Simulation summary

Compound; Space group; System; Method; Remark; Result
BaPbH4 (barium lead hydride); No. 187; -; PET-OMat-S (machine-learned potential); -; volume 14.9 Å³/atom
In2CO; Fd-3m; -; PBE; doubtful; DOS near EF (about ±0.4 eV) 0.226 states/eV per atom
ordered Cd0.5Zn0.5Te; No. 156; uniaxial [11-20] strain of -2%; MACE-MPA-0 (machine-learned potential); -; "E_strained − E_unstrained 1.794 meV per atom; σ_uniaxial (tensile > 0) -0.871 GPa"
ZrTa2Ge3 (zirconium tantalum germanide); No. 164; -; PBEsol; -; calculated bandgap 0.00 eV